First-principles data

Calculations on La substituting for Zr (LaZr) in zircon-type ZrSiO4 with HSE06 yield a distance between La and its nearest neighbor O in the +1 charge state of 2.28 angstrom, a distance of the La atom from the lattice site, charge +1 of 0.02 angstrom, a distance between La and its nearest neighbor O in the -1 charge state of 2.31 angstrom and a distance of the La atom from the lattice site, charge -1 of 0.00 angstrom.